Task: estimate the HSE06 on r2SCAN geometries result for a Ga atom (bonded to 4 O; 2.78 Å from the defect) at interstitial H (charge -1; as a hydroxyl; nearest metals Zn at 2.4 Å, Zn at 2.4 Å, Zn at 2.5 Å, Ga at 2.8 Å and In at 3.0 Å) in amorphous In-Ga-Zn oxide (In:Ga:Zn = 1:1:2) (remark: such values missed their lab check; a learned potential made the glass; it may ionize in a larger cell; metals trap two of the electrons, and in HSE06 such forms are almost never as stable as charge +1).
Answer: ⁷¹Ga quadrupolar coupling constant C_Q 6.8 MHz